1. IrCuGeS4 (Imma), neutral germanium vacancy defect, 28-atom cell, from the pure elements: DFT (PBEsol) formation energy 3.43 eV
2. SnGa2La5 (I4/mcm), neutral lanthanum vacancy defect (6-fold site), 32-atom cell, from the pure elements: HSE06 hybrid DFT (remark: doubtful: it includes the strain energy of another functional's geometry) formation energy 1.75 eV
3. GaIn4PSb4 (Cm), neutral antimony vacancy defect (site 4 of 4), 30-atom cell, from the pure elements: r2SCAN meta-GGA formation energy 2.82 eV
4. CaSb (P63/mmc), neutral Ca-on-Sb antisite, 32-atom cell, Sb-rich: r2SCAN meta-GGA (remark: doubtful) formation energy 2.79 eV
5. PdCs2H4 (P42/mnm), neutral hydrogen self-interstitial, 28-atom cell, from the pure elements: DFT (PBEsol) formation energy 0.75 eV
6. Ti2Pt9Zn (P4/mmm), neutral Pt vacancy (site 1 of 4), 24-atom cell, from the pure elements: DFT (PBEsol) formation energy 1.87 eV
7. Mo4SSe2Te5 (Cm), neutral molybdenum vacancy defect (site 3 of 4), 24-atom cell, from the pure elements: DFT-LDA (remark: doubtful: it includes the strain energy of another functional's geometry) formation energy 3.75 eV
8. MoNbN2 (P-6m2), neutral niobium vacancy defect, 36-atom cell, from the pure elements: PET-OMat-S (machine-learned potential) formation energy 0.48 eV
9. Ca2Pd3Ga (R-3m), neutral Ga vacancy, 24-atom cell, from the pure elements: HSE06 hybrid DFT (remark: doubtful: it includes the strain energy of another functional's geometry) formation energy 2.36 eV
10. CoFe3Mn (I4mm), neutral iron vacancy defect (next to 4 Co and 4 Fe), 25-atom cell, from the pure elements: DFT-LDA (remark: doubtful: it includes the strain energy of another functional's geometry) formation energy 2.10 eV
11. Al6PtRh5 (Cmmm), neutral aluminum vacancy defect (next to 6 Al, 1 Pt and 7 Rh), 36-atom cell, from the pure elements: HSE06 hybrid DFT (remark: doubtful: it includes the strain energy of another functional's geometry) formation energy 2.47 eV
12. ZnSnSeTe, neutral selenium vacancy defect in a sheet, 36-atom cell, from the pure elements: r2SCAN+SOC (remark: doubtful: it includes the strain energy of another functional's geometry) formation energy 3.44 eV
13. Sn7Si5 (Pm), neutral tin vacancy defect (site 7 of 7), 24-atom cell, Si-rich: DFT-LDA (remark: doubtful: it includes the strain energy of another functional's geometry) formation energy 3.00 eV
14. Sn3TiS5Se3 (P1), neutral selenium vacancy defect (site 1 of 3), 24-atom cell, from the pure elements: SevenNet-l3i5 (machine-learned potential) (remark: doubtful: it includes the strain energy of another functional's geometry) formation energy 0.85 eV
15. Sc5CSe4 (I4/m), neutral carbon self-interstitial, 30-atom cell, from the pure elements: r2SCAN+rVV10 formation energy -0.73 eV
16. MnLiAsO5 (P-1), neutral antisite arsenic on the manganese sublattice (site 1 of 2), 32-atom cell, from the pure elements: r2SCAN meta-GGA (remark: doubtful: two programs disagree under PBEsol) formation energy 2.07 eV
17. Ru3Sc3Ge2Si (P-62m), neutral antisite scandium on the ruthenium sublattice, 27-atom cell, from the pure elements: SevenNet-0 (machine-learned potential) formation energy 0.81 eV
18. RuCr8 (I4/mmm), neutral chromium vacancy defect (8-fold site), 27-atom cell, Ru-rich: MACE-MPA-0 (machine-learned potential) formation energy 2.86 eV
19. Sc6Mg2N (Fm-3m), neutral scandium self-interstitial, 36-atom cell, from the pure elements: MS-B86bl (remark: doubtful: it includes the strain energy of another functional's geometry) formation energy 3.63 eV
20. MoTaSe3Te (Pmm2), neutral antisite molybdenum on the tantalum sublattice (next to 6 Se), 24-atom cell, from the pure elements: r2SCAN meta-GGA (remark: doubtful: it includes the strain energy of another functional's geometry) formation energy 0.58 eV
21. Mn3Ga4 (R-3m), neutral Mn vacancy (14-fold site), 28-atom cell, Ga-rich: HSE06 hybrid DFT (remark: doubtful: it includes the strain energy of another functional's geometry) formation energy -0.24 eV
22. Ba3As2P (P-62m), neutral antisite phosphorus on the arsenic sublattice, 36-atom cell, from the pure elements: HSE06 hybrid DFT (remark: doubtful: it includes the strain energy of another functional's geometry) formation energy 0.25 eV
23. MnNi2Zn (Fm-3m), neutral Ni vacancy, 32-atom cell, from the pure elements: r2SCAN meta-GGA formation energy 1.28 eV
24. Ga2ScLa (Fm-3m), neutral antisite scandium on the lanthanum sublattice, 32-atom cell, from the pure elements: r2SCAN meta-GGA formation energy 0.18 eV
25. alpha-lithium nitridovanadate, neutral vanadium vacancy defect, 48-atom cell, from the pure elements: HSE06 hybrid DFT (remark: doubtful: it includes the strain energy of another functional's geometry) formation energy 13.45 eV
26. Cr5Ir (P4/mmm), neutral Cr vacancy (14-fold site), 24-atom cell, Cr-rich: DFT (PBEsol) formation energy 2.78 eV
27. SbP (P-1), neutral P-on-Sb antisite, 36-atom cell, P-rich: r2SCAN+rVV10 (remark: doubtful: it includes the strain energy of another functional's geometry) formation energy 0.26 eV
28. CoNi4Si10 (C2/m), neutral Co-on-Si antisite (site 3 of 5), 45-atom cell, from the pure elements: HSE06 hybrid DFT (remark: doubtful: it includes the strain energy of another functional's geometry) formation energy 0.21 eV
29. Ta3Cr (P4/mmm), neutral Ta-on-Cr antisite, 32-atom cell, Cr-rich: r2SCAN meta-GGA formation energy 0.09 eV
30. PbMgSe2 (P-1), neutral selenium vacancy defect (next to 2 Mg and 4 Pb), 32-atom cell, from the pure elements: DFT-LDA (remark: doubtful: it includes the strain energy of another functional's geometry) formation energy 2.67 eV
31. Ga6Sr (P4/mmm), neutral interstitial boron atom, 28-atom cell, Ga-rich: vdW-DF2 (remark: doubtful: it includes the strain energy of another functional's geometry) formation energy 3.97 eV
32. SnBr2 (tin(II) bromide) (P63/m), neutral bromine self-interstitial, 36-atom cell, Sn-rich: rVV10 formation energy 2.37 eV